DFT results

compound & symmetry & theory & magnetic anisotropy constant [MJ/m³] & magnetic anisotropy energy [meV per magnetic atom] & magnetic anisotropy field [T] & magnetic hardness parameter & bound on the energy product [kJ/m³] \\
\hline
MnPd6In5 & Cmmm & r²SCAN with spin–orbit coupling & 0.044 & 0.056 & 0.43 & 0.92 & 13 \\